Computed values

Formula & Space group & Functional & Reflectivity (450 nm) [%] & Reflectivity (550 nm) [%] & Reflectivity (633 nm) [%] & Reflectivity (650 nm) [%] \\
\hline
SrCaRh$_2$Zn & #44 & r2SCAN meta-GGA & 43 & 48 & 49 & 49 \\